Computed values

HSE06-D3(BJ)//r2SCAN+rVV10 with a ωB97M-V cluster correction predicts that the reaction Ta-O-H* + ZnEt2 → Ta-O-ZnEt* + C2H6 (next cycle's ligand exchange; following O-H* + TaCl5 → O-TaCl4* + HCl and then O-TaCl4* + H2O → O-TaCl3(OH)* + HCl and then O-TaCl3(OH)* + H2O → O-TaCl2(OH)2* + HCl and then O-TaCl2(OH)2* + H2O → O-TaCl(OH)3* + HCl and then O-TaCl(OH)3* + H2O → O-Ta(OH)4* + HCl; the grafted Ta is bonded to one O and one OH of the surface) on α-cristobalite SiO2(101) with 4.9 single silanols per nm² (1.63 nm² cell) (remark: not checked against measurements) has a reactant adsorption energy (negative if bound) of -0.76 eV, a reaction energy after byproduct desorption, relative to the separated reactants of -1.73 eV, a reaction energy from isolated reactants to adsorbed products (before desorption) of -1.86 eV and a volatile by-product desorption energy of 0.14 eV.
rev-vdW-DF2//r2SCAN+rVV10 gives the reaction O-H* + Sn(NMe2)4 → O-Sn(NMe2)3* + HNMe2 (first ligand exchange) on hydroxylated monoclinic HfO2(-111), with 2.3 terminal OH, 2.3 bridging OH and 2.3 H2O per nm² (1.31 nm² cell) (remark: not checked against measurements) an adsorption energy before reaction (negative if bound) of -1.07 eV, a net reaction energy including product desorption, from separated reactants to separated products of -0.13 eV, a reaction energy for the lowest-energy site found, between separated reactants and separated products of -1.45 eV, a reaction energy from separated reactants to adsorbed products, before desorption of -1.09 eV and an energy of desorption of the gaseous product of 0.96 eV.
HSE06-D3(BJ)//r2SCAN+rVV10 with a ωB97M-V cluster correction predicts that the reaction S-H* + TiCl4 → S-TiCl3* + HCl (first ligand exchange) on Ge(100)-(2×1), SH + H on every dimer, non-alternating (all SH on the same side of the dimer row) (1.28 nm² cell) (remark: not checked against measurements) has an adsorption energy before reaction (negative if bound) of -0.60 eV, a net reaction energy including product desorption, from separated reactants to separated products of 0.17 eV, a reaction energy from separated reactants to adsorbed products, before desorption of 0.17 eV and an energy of desorption of the gaseous product of 0.00 eV.
RPBE//r2SCAN+rVV10 predicts that the reaction AsH2C(CH3)3(g) → AsHC(CH3)3* + H* (dissociative adsorption) at neighbouring atoms of two dimers in one row (bare Si and bare Si) on clean Si(001)-(2×1) (2.36 nm² cell) (remark: not checked against measurements) has an adsorption energy before reaction (negative if bound) of -0.47 eV.
rev-vdW-DF2//r2SCAN+rVV10 predicts that the reaction O-H* + Cu(acac)2 → O-Cu(acac)* + Hacac (first ligand exchange) on hydroxyl-terminated α-Al2O3(0001), 15.3 bridging OH per nm² (1.37 nm² cell) (remark: not checked against measurements) has an adsorption energy before reaction (negative if bound) of -1.62 eV, a net reaction energy including product desorption, from separated reactants to separated products of 0.44 eV, a reaction energy for the lowest-energy site found, between separated reactants and separated products of 0.11 eV, a reaction energy from separated reactants to adsorbed products, before desorption of -0.38 eV and an energy of desorption of the gaseous product of 0.82 eV.
HSE06-D3(BJ)//r2SCAN+rVV10 gives the reaction Sb(CH3)3(g) → Sb(CH3)2* + CH3* (dissociative adsorption) at two atoms of one trimer (bare As and bare As) on bare GaAs(111)B-(2×2) (1.66 nm² cell) (remark: not checked against measurements) an adsorption energy before reaction (negative if bound) of -0.83 eV and a reaction energy for the lowest-energy site found, from separated reactants to product of -0.97 eV.
rev-vdW-DF2//r2SCAN+rVV10 predicts that the ligand transfer F* + AlCl(CH3)2 → Cl* + AlF(CH3)2, which hands Cl to the added Zn atom (originally bonded to 5 F) on ZnF2(110) with one added ZnF2 unit (1.65 nm² cell) (remark: not checked against measurements) has an adsorption energy before reaction (negative if bound) of -2.15 eV, a reaction energy from the separated reactants to the adsorbed products, before desorption of -2.28 eV and a ΔE (separated reactants → separated products, most stable surface structure found) of -0.67 eV.
r2SCAN+rVV10 predicts that the reaction Zr(NMe2)4 → Zr(NMe2)3* + NMe2* (dissociative adsorption) on TiN(100) clean surface (1.16 nm² cell) (remark: not checked against measurements; its electronic state is in doubt) has an adsorption energy before reaction (negative if bound) of -3.19 eV, a reaction energy from separated reactants to product of -2.65 eV and a reaction energy for the lowest-energy site found, from separated reactants to product of -2.71 eV.
HSE06-D3(BJ)//r2SCAN+rVV10 with a ωB97M-V cluster correction gives the etch step (*GeCl)(*Si)2SiCl + HCl(g) → (*GeCl)(*Si)SiCl2 + *SiH (HCl breaking the Si-Si back bond) on Cl/Si0.5Ge0.5(100)-(2×1) at a coverage of one Cl on each dimer atom (at the Si that starts bonded to Cl at 2.05, Si at 2.34, Si at 2.36 and Ge at 2.47 Å, whose 2.36 Å bond breaks, 1.22 nm² cell) (remark: not checked against measurements; one random arrangement of the alloy) a reactant adsorption energy (negative if bound) of -0.16 eV and a product energy relative to the separated reactants of -0.11 eV.
r2SCAN+rVV10 predicts that the reaction AlCH3(g) + H* → AlH(CH3)* (insertion in a surface bond) at a surface N atom on H-covered AlN(000-1) (H on three top atoms in four, 1.00 nm² cell) (remark: not checked against measurements) has a reactant adsorption energy (negative if bound) of -1.69 eV and a reaction energy ΔE (separated reactants → product) of -3.05 eV.
ωB97M-V//r2SCAN+rVV10 gives the ligand transfer F* + SOCl2 → Cl* + SOFCl, which hands Cl to a top In atom (originally bonded to 6 F) on InF3(01-12) slab (1.17 nm² cell) (remark: not checked against measurements) an adsorption energy before reaction (negative if bound) of -0.65 eV, a reaction energy ΔE = E(separated products) − E(separated reactants) of -0.49 eV, a reaction energy from the separated reactants to the adsorbed products, before desorption of -0.66 eV and a ΔE_des of the gaseous product of 0.17 eV.
r2SCAN+rVV10 predicts that the reaction N2H4 → NH2* + NH2* (dissociative adsorption) on bare Au(111) surface (1.16 nm² cell) (remark: not checked against measurements) has an adsorption energy before reaction (negative if bound) of -0.87 eV, a reaction energy from separated reactants to product of 0.50 eV and a reaction energy for the lowest-energy site found, from separated reactants to product of -0.62 eV.